DFT results

orthorhombic zinc metasilicate (ZnSiO3) [Ibam], +1% uniaxial strain along [010] by DFT-PBEsol → harmonic mean of the directional hole effective masses 1.597 m_0, energy difference ΔE with respect to the unstrained lattice 0.134 meV per atom, applied uniaxial stress (σ > 0 for tension) 0.390 GPa
L12 Fe3Pt [Pm-3m] by DFT-PBE → magnetic moment 2.02 μ_B/atom [expt.: saturation moment per atom = 2.2 μB (Cu3Au (L1_2) type, ordered, extrapolated to 0 K, magnetization)]
hexagonal Mo1 S4 Zr1 [P-6m2], +3% biaxial strain in the (0001) plane by GFN1-xTB (tight binding) (remark: doubtful: it relaxed to a cell whose proportions differ from the given one's by over 8%) → energy difference ΔE with respect to the unstrained lattice 18.18 meV per atom, average in-plane stress (σ_xx + σ_yy)/2 (tensile > 0) 4.712 GPa
Fe3CoPt4Ni4 [Pmm2] by DFT-PBE → cell volume per atom 12.9 Å³ per atom